According to HSE06 on r²SCAN geometries, an O vacancy (charge +1; the missing O was bonded to 1 In, 1 Ga and 1 Zn; nearest metals In at 2.1 Å, Zn at 2.2 Å, Ga at 2.5 Å, Zn at 3.4 Å and Zn at 3.5 Å) in amorphous In-Ga-Zn oxide (In:Ga:Zn = 2:1:2) (remark: not checked against measurements; a learned potential made the glass; it may ionize in a larger cell; this form is never the stable one in HSE06) has an rms width of the whole ESR spectrum from In, Ga and H hyperfine coupling of 330.1 mT, a standard deviation of the complete electron paramagnetic resonance line shape from hyperfine coupling to all indium, gallium and hydrogen nuclei but the single largest contributor of 19.8 mT and a spin delocalization (participation ratio, fraction of the ~160-atom cell) of 0.044.
At the HSE06 on r²SCAN geometries level, an O vacancy holding one H (charge 0; as H on metal; the missing O was bonded to 1 In and 3 Zn; nearest metals In at 1.6 Å, Zn at 2.2 Å, Zn at 2.3 Å, Zn at 3.0 Å and In at 3.2 Å) in am-InGaZnO₄ (remark: not checked against measurements; a learned potential made the glass; it may ionize in a larger cell; this form is never the stable one in HSE06) shows an rms width of the whole ESR spectrum from In, Ga and H hyperfine coupling of 464.9 mT, a standard deviation of the complete electron paramagnetic resonance line shape from hyperfine coupling to all indium, gallium and hydrogen nuclei but the single largest contributor of 21.7 mT and a spin delocalization (participation ratio, fraction of the ~170-atom cell) of 0.041.
According to LAK on r²SCAN geometries, interstitial H (charge 0; as H on metal; nearest metals Zn at 1.7 Å, Ga at 1.9 Å, Ga at 2.7 Å, Zn at 2.9 Å and Ga at 2.9 Å) in amorphous ternary oxide containing gallium and zinc in a mole ratio of 1 to 2 (remark: not checked against measurements; a learned potential made the glass; the structure isn't a minimum in HSE06; this form is never the stable one in HSE06) has an rms width of the whole ESR spectrum from In, Ga and H hyperfine coupling of 16.2 mT, a standard deviation of the complete electron paramagnetic resonance line shape from hyperfine coupling to all indium, gallium and hydrogen nuclei but the single largest contributor of 4.9 mT and a spin delocalization (participation ratio, fraction of the ~160-atom cell) of 0.037.
At the LAK on r²SCAN geometries level, an O vacancy (charge +1; the missing O was bonded to 2 In and 1 Zn; nearest metals In at 1.9 Å, In at 2.0 Å, Zn at 2.1 Å, Zn at 3.4 Å and Zn at 3.4 Å) in amorphous ternary oxide containing indium and zinc in a mole ratio of 1 to 1 (remark: not checked against measurements; a learned potential made the glass; it may ionize in a larger cell; this form is never the stable one in HSE06) shows an rms width of the whole ESR spectrum from In, Ga and H hyperfine coupling of 316.0 mT, a standard deviation of the complete electron paramagnetic resonance line shape from hyperfine coupling to all indium, gallium and hydrogen nuclei but the single largest contributor of 57.9 mT and a spin delocalization (participation ratio, fraction of the ~160-atom cell) of 0.057.